Computed values

Formula; Space group; System; Method; Remark; Result
theta-Al2O3; C2/m; Mg on Al's site next to Mg on Al's site, charge +1, spin 3/2, on the Al site with 4 O at a mean 1.77 Å and the Al site with 6 O at a mean 1.93 Å, about C1 symmetry, nucleus: Mg with 4 O at 1.85 to 1.93 Å, part of the defect, 1.91 Å from the atom with the most spin; PBEsol on HSE06 geometries; -; "magnesium-25 quadrupole coupling constant eQV_zz/h -10.3 MHz; spin density integrated over the atom's Voronoi cell -0.005 electrons"
beta-gallium sesquioxide; -; defect pair of a nitrogen-on-oxygen substitution and a magnesium-on-gallium substitution, charge +3, spin 1/2, on the O site with 3 Ga at a mean 1.91 Å and the Ga site with 6 O at a mean 2.00 Å, about C1 symmetry, nucleus: Mg with 5 O at 1.93 to 2.17 Å, part of the defect, 2.62 Å from the atom with the most spin; HSE06; the sign means little, as η is near 1; "magnesium-25 quadrupole coupling constant eQV_zz/h -12.3 MHz; EFG asymmetry parameter η 0.96"
orthorhombic hafnium(IV) oxide (HfO₂); Pca2₁, No. 29; defect pair of a tantalum-on-hafnium substitution and a magnesium-on-hafnium substitution, charge -2, spin 1/2, about C1 symmetry, nucleus: Mg with 6 O at 2.12 to 2.30 Å, part of the defect, 3.65 Å from the atom with the most spin; PBEsol on HSE06 geometries; the electron may be partly the host's own; "magnesium-25 quadrupole coupling constant eQV_zz/h -5.07 MHz; spin density integrated over the atom's Voronoi cell 0.000 electrons"
c-diindium trioxide; -; defect pair of a magnesium-on-indium substitution and a hafnium-on-indium substitution, charge +1, spin 1/2, on the In site with 6 O at a mean 2.18 Å and the In site with 6 O at a mean 2.19 Å, about C1 symmetry, nucleus: Mg with 6 O at 2.12 to 2.20 Å, part of the defect, 2.18 Å from the atom with the most spin; r²SCAN on HSE06 geometries; -; "magnesium-25 quadrupole coupling constant eQV_zz/h 5.69 MHz; spin density integrated over the atom's Voronoi cell -0.005 electrons"
4H-SiC; P63mc; Mg on Si's site next to S on C's site, 4H polytype, charge +1, spin 1/2, on the quasi-cubic site of C and the quasi-cubic site of Si, about C1 symmetry, nucleus: Mg with 4 C at 2.02 to 2.57 Å and 1 S at 2.36 Å, part of the defect, 2.1 Å from the atom with the most spin; PBEsol on HSE06 geometries; -; "magnesium-25 quadrupole coupling constant eQV_zz/h -17.6 MHz; spin density integrated over the atom's Voronoi cell 0.044 electrons"
wurtzite AlN; P63mc; Mg on Al's site next to a vacancy of N, charge +1, spin 1/2, about Cs symmetry, nucleus: Mg with 3 N at 1.99 to 2.01 Å, part of the defect, 3.33 Å from the atom with the most spin; PBEsol on HSE06 geometries; -; "magnesium-25 quadrupole coupling constant eQV_zz/h 22.8 MHz; spin density integrated over the atom's Voronoi cell 0.145 electrons"
MgO; Fm-3m; Li on Mg's site next to N on O's site, charge -1, spin 1/2, about C4v symmetry, nucleus: Mg with 5 O at 2.08 to 2.15 Å and 1 N at 2.10 Å, 2.1 Å from the atom with the most spin, mean of 4 alike; HSE06; -; "magnesium-25 quadrupole coupling constant eQV_zz/h -5.80 MHz; EFG asymmetry parameter η 0.27; spin density integrated over the atom's Voronoi cell -0.002 electrons; local s-channel spin population (PAW-sphere projection) -0.002 electrons; atomic p spin population ρ_p (PAW sphere) -0.002 electrons"
β-trisilicon tetranitride; P6₃/m, No. 176; defect pair of an oxygen interstitial defect and a magnesium-on-silicon substitution, charge -1, spin 1/2, about Cs symmetry, nucleus: Mg with 4 N at 1.91 to 2.22 Å and 1 O at 2.25 Å, part of the defect, 2.25 Å from the atom with the most spin; PBEsol on HSE06 geometries; -; "magnesium-25 quadrupole coupling constant eQV_zz/h 25.5 MHz; spin density integrated over the atom's Voronoi cell 0.011 electrons"
C; Fd-3m; Mg on C's site next to interstitial C, charge -1, spin 1/2, about Cs symmetry, nucleus: Mg with 11 C at 1.88 to 2.58 Å, part of the defect, 3.57 Å from the atom with the most spin; PBEsol on HSE06 geometries; -; "magnesium-25 quadrupole coupling constant eQV_zz/h 19.0 MHz; spin density integrated over the atom's Voronoi cell 0.002 electrons"